| compound | case | theory | remark | Eb (positive if bound) vs. interstitial H 4.6 Å into amorphous Al2O3, EF at mid-gap of amorphous HfO2 [eV] |
|---|---|---|---|---|
| defect complex of an oxygen vacancy and an added hydrogen atom near the a-HfO2/a-Al2O3 heterointerface | at a depth of 1.9 Å in amorphous Al2O3 from interface 1 | DFT (r2SCAN) | one site in one model; a lower structure may be missing; binding against interstitial H probably comes from the glass's unlike sites, not an attraction; not checked against measurements | 0.61 |